hexagonal SrAs2O6 (10-12) [P6_3/mcm, #193], 2 O termination above As; r2SCAN meta-GGA; surface energy 0.75 J/m2
orthorhombic Y3Cu4Sn4 (001) [Immm, #71], Y termination above 2 Cu; r2SCAN meta-GGA; work function 2.91 eV
Rb2In3 [I4/mmm], (101) surface, ending in Rb over In, from the bulk band edges; HSE06 hybrid DFT; ionization energy 2.28 eV
tetragonal In4As3Se [I-42m, #121], dilute Si solute; r2SCAN+rVV10 (remark: it replaces Se); heat of solution at saturation -1.17 eV; change of volume -21.1 Å³ per solute atom
monoclinic SbSe2 (31-2) [C2/m, #12], Se termination above Se, Se and SbSe, from the bulk band edges; HSE06 hybrid DFT; electron affinity 4.00 eV
orthorhombic Ag2BiO3 [Pnn2, #34], silver vacancy, Wyckoff 4c, x = 0.03, y = 0.25, z = 0, at equilibrium with the competing phases the host would decompose into; r2SCAN with HSE06 band edges; formation energy with Fermi level in mid gap 0.61 eV
triclinic InSe3 [P1, #1], substitutional antimony on the selenium site, Wyckoff site 1a, x = 0.98, y = 0.73, z = 0.35; DD-RSH-CAM; transition level above valence band (+1/-1) 0.76 eV; transition level below conduction band (+1/-1) 0.83 eV
hexagonal-diamond Ge, substitutional carbon impurity, at the defect's most favorable μ limit; r2SCAN with HSE06 band edges; formation energy with Fermi level at valence band top (charge 0) 2.46 eV